| Compound | Space group | System | Method | Density of electronic states g(E) within roughly 0.4 eV on either side of the Fermi level [states/eV per atom] |
|---|---|---|---|---|
| Pt3Si | C2/m | aluminum dopant on a silicon site (AlSi), site fraction 1/8 | r2SCAN+SOC | 0.361 |